DFT results

SevenNet-l3i5 (machine-learned potential) gives Au1 Pt4 Zn3 [I4/mmm, tetragonal] a bulk modulus of 193 GPa.
DFT (r2SCAN) predicts that Nb4Au3 [P6/mmm] has a bulk modulus of 192 GPa.